formula, case, method, remark, min E_seg vs. substitutional solute in bulk CuAl₂ (E_seg < 0: segregation favored) [eV]
Cl substituting for Cu at the (101)[010] symmetric tilt grain boundary in θ-CuAl2, one solute atom per 0.92 nm², RPBE, not checked against measurements; a lower structure of the clean boundary exists; the solute relaxes over 1 Å off that site, -1.05